First-principles data

Crystal & Space group & System & Theory & Remark & Result & observed \\
\hline
orthorhombic Au$_2$CuSn$_3$ intermetallic & Cmc2$_1$, No. 36 & As replacing Sn (next to 4 Au and 2 Cu), with 16.7% arsenic & LDA & doubtful & lattice constant b 22.18 Å & - \\
SiO2 & P1 & Ge substituting for Si (site 1 of 4), 1 in 8 & PBEsol & - & lattice constant b 7.165 Å & - \\
orthorhombic WCSe & Pmn2$_1$, No. 31 & - & PBE+D3(BJ) & doubtful & lattice constant b 6.330 Å & - \\
orthorhombic LiCaCu$_4$ intermetallic & Cmmm, No. 65 & biaxial ε$_∥$ = +0.5% in (100) ∥ {11-20}_hex of the parent lattice & PBE & - & lattice constant b 9.297 Å; length of lattice vector c 4.195 Å & - \\
As$_2$S$_3$ & - & ultrathin sheet & PBE & - & lattice constant b 11.36 Å; mean nearest-neighbour distance 2.288 Å; distance between the outermost atomic planes 2.603 Å; average nearest-neighbor distance around S (CN = 2) 2.297 Å & - \\
orthorhombic RbGa$_3$ intermetallic & F222, No. 22 & Sn replacing Ga (4-fold site), 1 out of 18 & PBE & doubtful & lattice constant b 9.221 Å; change in cell volume per atom 3.985 % & - \\
orthorhombic AuCu intermetallic & Pmmn, No. 59 & - & PBEsol & - & lattice constant b 3.566 Å; D$_{calc}$ 14.87 g/cm^3; mean nearest-neighbour distance 2.617 Å; closest atom–atom distance 2.595 Å & AuCu (tetra-auricupride, P4/mmm): density = 15.03 g/cm³ \\